Simulation summary

| formula | space group | system | theory | remark | electron effective mass [electron masses] |
|---|---|---|---|---|---|
| Ga2AlB2As5 | Cm | -1% isotropic strain within the (010) plane | r²SCAN | - | 0.36 |
| C12H8O4S4 | C2221 | - | r2SCAN+D3(BJ) | - | 1.80 |
| Ba2TiSnO6 | P4/mmm | +1.8% shear deformation between [001] and [110] | r²SCAN | - | 0.39 |
| β-O | R-3m | -2% biaxial strain in the (0001) plane | rVV10 | - | 2.85 |
| SrBi2O6 | P-31m | at 7.5 GPa | GGA-PBEsol | - | 0.36 |
| Au2GeSe3 | Cmc21 | +1.5% biaxial strain in the (100) plane, other dimensions held | r2SCAN+D3(BJ) | - | 0.38 |
| YTaN2O | P4mm | at a pressure of 5 GPa | r²SCAN | - | 0.24 |
| NaZn2AlSe4 | Aem2 | - | N12 | - | 0.17 |
| Cs2CdAsH | P21/m | - | DFT-LDA | - | 0.34 |
| Cu2CaSiS3Se | Cm | - | r²SCAN | - | 0.38 |
| CBrAs | R3m | under biaxial strain of -1.5% in the (0001) plane, other dimensions fixed | r2SCAN+D3(BJ) | doubtful | 1.84 |
| Ga2Al2PAs3 | P3m1 | -1% uniaxial strain along [0001] | PBEsol+D3(BJ) | doubtful | 0.15 |
| fergusonite LuNbO4 | - | - | GGA-PBEsol | doubtful | 1.54 |
| BaCuSeF | P4/nmm | in the unit cell of SrCuSeF | WC | - | 0.44 |
| Sc6WO12 | R-3 | +1% strain applied along the [1-100] axis | r²SCAN | doubtful | 4.66 |
| C12H24N2S2 | P-1 | - | DFT-LDA | - | 3.40 |